Calculated properties

crystal	symmetry	functional	result
cubic CeIr2 intermetallic	Fd-3m, cubic	DFT-r2SCAN	E_form -0.8 eV per atom
monoclinic K3U2ZrS6 (potassium uranium zirconium sulfide)	C2/m, monoclinic	r²SCAN+rVV10	Zr–S nearest-neighbor distance 2.67 Å; U–S nearest-neighbor distance 2.79 Å; K–S nearest-neighbor distance 3.11 Å
orthorhombic La6Ni2Ga intermetallic	Immm, orthorhombic	DFT-r2SCAN	La 5d PDOS per atom integrated over occupied states 2.3; DOS-weighted average of E − EF over occupied La 5d states -1.53 eV; La 4f PDOS per atom integrated over occupied states 0.2; DOS-weighted average of E − EF over occupied La 4f states -1.35 eV; Ni 3d PDOS per atom integrated over occupied states 8.8; DOS-weighted average of E − EF over occupied Ni 3d states -2.26 eV
Ni2Zr3B2N3	I4/mmm	DFT-r2SCAN	N 2p PDOS per atom integrated over occupied states 4.1; DOS-weighted average of E − EF over occupied N 2p states -5.58 eV
trigonal YAcCu2Ge2 (yttrium actinium copper germanide)	P-3m1, trigonal	DFT-r2SCAN	hyperbolic bandwidth 0.00 eV; interband ε2 averaged over 800–2500 nm 23
BaPd4SnAs2	P4/mmm	DFT-r2SCAN	EFG Vzz (Ba) -2.21 ×10²¹ V/m²; Ba-site field-gradient asymmetry parameter 0.00; abs(CQ) for Ba 12.6 MHz; frequency of the uppermost Ba NQR line 6.31 MHz; EFG Vzz (Sn) 1.96 ×10²¹ V/m²; Sn-site field-gradient asymmetry parameter 0.00
Cs2Ag3CeF12	C2	DFT-r2SCAN	net magnetization 0.0 μB/atom
tetragonal ZrNbO4 (zirconium niobium oxide)	I4_1md, tetragonal	DFT-r2SCAN	reflectance at a wavelength of 450 nm 10 %; reflectance at a wavelength of 550 nm 8 %; reflectance at a wavelength of 633 nm 9 %; reflectance at a wavelength of 650 nm 8 %
rhombohedral Sr3Pd8Bi intermetallic	R3m, rhombohedral	DFT-r2SCAN	calculated band gap 0.0 eV
trigonal CsPbScF6 (cesium lead scandium fluoride)	P312, trigonal	DFT-r2SCAN	EFG Vzz (Cs) -2.13 ×10²¹ V/m²; Cs-site field-gradient asymmetry parameter 0.00; abs(CQ) for Cs 0.177 MHz; frequency of the uppermost Cs NQR line 0.038 MHz; EFG Vzz (Pb) 14.9 ×10²¹ V/m²; Pb-site field-gradient asymmetry parameter 0.00
monoclinic C12H16Br2	P2_1/c, monoclinic	DFT-HSE06	calculated band gap 3.6 eV
tetragonal CsRb(SeH)2	I4/m, tetragonal	r²SCAN+rVV10	cell volume per atom 26 Å³ per atom
tetragonal RuPtIn2 intermetallic	P4/mmm, tetragonal	DFT-r2SCAN	cell volume per atom 17 Å³ per atom
cubic AgAsF6	Fm-3m, cubic	DFT-r2SCAN	energy above hull (E_hull) 25 meV per atom; cohesive energy Ec 3.43 eV per atom; theoretical density 3.40 g cm⁻³
hexagonal Zr2Mn3Si (zirconium manganese silicide)	P6_3/mmc, hexagonal	DFT-r2SCAN	ρ × λ (worst axis) 43.0 ×10⁻¹⁶ Ω m²
monoclinic MnNbS4 (manganese niobium sulfide)	P2/m, monoclinic	r²SCAN+rVV10	μ_0M_s 0.37 T; spin polarization P at the Fermi energy 35 %
orthorhombic SrNi5B2 (strontium nickel boride)	Immm, orthorhombic	DFT-r2SCAN	Ni 3d PDOS per atom integrated over occupied states 8.9; DOS-weighted average of E − EF over occupied Ni 3d states -2.08 eV; B 2p PDOS per atom integrated over occupied states 2.8; DOS-weighted average of E − EF over occupied B 2p states -4.12 eV
monoclinic Ca4RhAu intermetallic	C2/c, monoclinic	DFT-r2SCAN	hyperbolic bandwidth 0.00 eV; interband ε2 averaged over 800–2500 nm 33
trigonal Y3RhCu2 intermetallic	P-3m1, trigonal	DFT-r2SCAN	hyperbolic bandwidth 0.00 eV; interband ε2 averaged over 800–2500 nm 25
orthorhombic La3Mg2Ga intermetallic	Cmmm, orthorhombic	DFT-r2SCAN	volume-normalised absorption cross-section of a small spherical particle in water over 400–700 nm 18 μm²/μm³; volume-normalised absorption cross-section of a small spherical particle in water over 700–1350 nm 4.2 μm²/μm³
hexagonal CsZnF3 (cesium zinc fluoride)	P6_3/mmc, hexagonal	DFT-r2SCAN	mh* (ab plane) 14 m_e; hole mass parallel to the c-axis 4.6 m_e
SrCa5Mn4Ga2O16	Pm	r²SCAN+U	elastic constant C44 85.3 GPa; elastic constant C55 43.3 GPa; elastic constant C66 78.6 GPa; elastic constant C15 1.2 GPa; elastic constant C25 0.6 GPa; elastic constant C35 -0.3 GPa
triclinic C26H24N2NiO2S4	P-1, triclinic	r²SCAN+rVV10	cell volume per atom 10 Å³ per atom
orthorhombic CdPt3O6 (cadmium platinum oxide)	Cmmm, orthorhombic	DFT-HSE06	calculated minimum vertical gap between the valence and conduction bands 1.21 eV; calculated SOC-corrected band gap 1.11 eV; calculated lowest direct bandgap including spin-orbit interaction 1.13 eV